Calculated properties

Formula, Space group, Functional, Crystallographic density Dx [g/cm^3], avg. NN distance rNN [Å], a [Å], Length of lattice vector c [Å], "⟨dNN⟩ (Na site, 6-fold coordination) [Å]"
NaMn₄O₈, R-3m, GGA-PBEsol, 3.895, 1.947, 5.643, 17.19, 2.473